Calculated properties

crystal & symmetry & case & theory & remark & result \\
\hline
AuAl2 & Fm-3m & free-standing 1.73 nm thick (111) film, 15 atomic layers, both faces Al-terminated and cut 0.87 Å above the next Au layer & PBEsol on rescaled r²SCAN geometries & this method missed its lab check on elements' work functions & work function Φ 4.47 eV \\
titanium monoaluminide & No. 123 & free-standing (111) nanofilm (thickness 2.31 nm), indices of the four-atom cell, 10 atomic layers & PBEsol on rescaled r²SCAN geometries & this method missed its lab check on elements' work functions & work function Φ 4.38 eV \\
titanium disilicide & No. 70 & free-standing (010) nanofilm (thickness 1.24 nm), with a the shortest axis and c the longest, 18 atomic layers, both faces Si-terminated and cut 0.72 Å above the next Ti layer, with 4.9 O atoms/nm² adsorbed in an ordered layer on the top face & PBEsol on rescaled r²SCAN geometries & this method missed its lab check on elements' work functions & WF (avg. of top and bottom faces) 4.95 eV \\
RhSi & Pnma & free-standing 0.46 nm thick (010) film, 3 atomic layers & PBEsol on rescaled r²SCAN geometries & this method missed its lab check on elements' work functions & work function Φ 4.95 eV \\